DFT results

PBE predicts that a neutral O vacancy (site 2 of 2) in HfZrTi2O8 [I-4m2] (36-atom cell, from the pure elements) has a formation energy of 5.75 eV.
LDA predicts that the neutral hydrogen interstitial in alpha-AlF₃ (cell size N_atoms = 32) has a net spin moment of the cell of 1 μB and a largest spin moment on one atom of 0.251 μB.